Crystal & System & Method & Remark & Activation energy of the reaction from the adsorbed state, from the local Arrhenius slope at 400 °C [eV] & lg(k/s⁻¹) for the reaction starting from the adsorbed state, 400 °C & log10 of the fraction of impinging molecules that react at 400 °C \\
\hline
rutile SnO$_{2}$(110) terminated by 4.7 terminal and 4.7 bridging OH groups per nm² & reaction O-H* + MoCl5 → O-MoCl4* + HCl at a full inhibitor layer of (dimethylamino)trimethylsilane (bound by SiMe3(NMe2) + H* → SiC3H9* + C2H7N; 2.3 per nm²), surface cell area 1.29 nm², p = 10 Pa & transition-state theory on HSE06-D3(BJ)//r2SCAN+rVV10 & not checked against measurements; a higher saddle may lie on the way; from a constrained structure, not a true saddle; sensitive to the slab's thickness; with estimated vibrations & 1.76 & -1.0 & -14.8 \\